## (101) surface of α-cristobalite SiO2 with OCH3 at a coverage of 4.9 nm⁻², N atom (in NH2; bonded to 2 H, and to C of the surface; accepting an H bond from O, donating an H bond to O) of reacted NH3 (split into CH5N (with CH3 from the slab, with no bond to the surface) and H (on O)), coverage 0.61 per nm²
HSE06 ΔSCF on r²SCAN+rVV10 geometries results
remark: not checked against measurements; other products may be lower
XPS chemical shift of N 1s vs. N bonded to 3 H in NH3(g): -1.10 eV

## wurtzite GaN alloyed with Mg and Ti at 16.7% and 16.7% of the cation sites, respectively, (0001) film at +2% biaxial strain, one quasi-random Ga32Mg8Ti8N48 cell
r²SCAN+rVV10 results
mean in-plane Born effective charge of N (plane normal to c): -2.74 e
mean transverse (Born) effective charge Z*_T of N for displacement and polarization along c: -2.91 e

## bare m-HfO2(-111) surface with HBr added (10.7 per nm²), recoil ejection of H3O from the surface, kick along the outward normal to the group H3O as a whole, which has no covalent bonds to the surface and whose O lies 1.57 Å below the highest atom, 1.31 nm² cell at 0 K
HSE06 on r²SCAN geometries results
remark: not checked against measurements; it's an ion on the surface but leaves neutral, so this includes moving an electron
frozen-fragment dissociation energy for loss of neutral H3O: 5.68 eV

## Ru(acac)3 on Ru(10-15) precovered with 5.9 × 10¹⁴ Al atoms/cm², 1.69 nm² cell, acac: acetylacetonate
rev-vdW-DF2 results
remark: this method missed its lab check on clean surfaces; the clean surface was searched harder than the layer; it binds differently on the clean surface
ΔE_ads relative to the clean surface (positive = weaker adsorption): 2.76 eV

## hydroxylated anatase TiO2(001), with 4.7 terminal OH per nm², C atom (bonded to 3 H and C) of intact adsorbed BuNH2, coverage 0.78 per nm²
PBEsol ΔSCF on r²SCAN+rVV10 geometries results
remark: not checked against measurements; the real surface's full reconstruction is left out; at best metastable, as a reacted form is lower
core-level C 1s binding-energy shift (relative to C bonded to 3 H and C in gaseous BuNH2): -0.38 eV

## hexagonal BN, substitutional magnesium on the boron site (Mg_B), net spin 2 μB at charge +1 and 1 μB at charge 0
r²SCAN results
remark: it has rearranged away from the named sites; such energies were too low in their lab check
E_em^vert (e⁻ capture, initial q = +1): 3.73 eV
vertical photoionisation energy for electron release from charge state 0: 4.73 eV
vertical PL energy, valence band hole captured by the defect at q = 0: 0.06 eV
vertical optical ionization energy, hole to the valence band, initial charge state +1: 1.05 eV

## polar orthorhombic (Pca21) ZrO2 with Y on 6.25% of the cation sites and Cl on 3.12% of the anion sites, stress-free, one quasi-random Zr30Y2O62Cl2 cell
r²SCAN results
remark: not checked against measurements
mean electronic dielectric constant: 5.02

## cubic BAs (F-43m), vanadium (V, which isn't a vacancy) on B's site, net spin 2 μB at charge 0 and 3 μB at charge -1, in a metastable form at charge -1
HISS results
remark: this method missed its lab check
acceptor level (0/1-) above E_v: 1.74 eV
acceptor level (0/1-) below E_c: 0.41 eV